[r2SCAN] manganese silicon nitride (MnSiN2) (Pna21, no. 33): calculated minimum direct band gap = 2.73 eV
[r2SCAN] double perovskite YSr2SbO6: calculated minimum direct band gap = 4.83 eV, calculated SOC-corrected band gap = 4.79 eV
[r2SCAN] NbCuO3F (P-1, no. 2): calculated minimum direct band gap = 1.81 eV
[r2SCAN+rVV10] NaZn2(SO3)2(OH)·H2O (P-1, no. 2): calculated minimum direct band gap = 5.08 eV
[r2SCAN] SrBi2O6 (P63/mcm): calculated minimum direct band gap = 1.97 eV, calculated SOC-corrected band gap = 1.68 eV [measured: SrBi2O6 (P-31m): optical gap = 2.0 eV (diffuse reflectance)]
[r2SCAN+rVV10] calcium bromide iodide (CaIBr) (P21/m, no. 11): calculated minimum direct band gap = 4.18 eV, calculated SOC-corrected band gap = 3.87 eV
[r2SCAN+rVV10] PaGa2InBr8 (P2/m, no. 10): calculated minimum direct band gap = 0.82 eV, calculated SOC-corrected band gap = 0.65 eV
[r2SCAN+rVV10] SnPuKS3 (P21/m, no. 11): calculated minimum direct band gap = 0.70 eV, calculated SOC-corrected band gap = 0.46 eV
[r2SCAN] beta-beryllia: calculated minimum direct band gap = 8.12 eV [measured: BeO (P63mc): band gap = 10.6 eV]
[r2SCAN+rVV10] thallium hafnium bromide (Tl2HfBr6) (R-3, no. 148): calculated minimum direct band gap = 3.39 eV, calculated SOC-corrected band gap = 3.24 eV
[r2SCAN+rVV10] zinc tungstate (ZnWO4) (C2/c, no. 15): calculated minimum direct band gap = 3.90 eV, calculated SOC-corrected band gap = 3.51 eV
[r2SCAN+rVV10] BiK5O (Immm, no. 71): calculated minimum direct band gap = 0.35 eV, calculated SOC-corrected band gap = 0.05 eV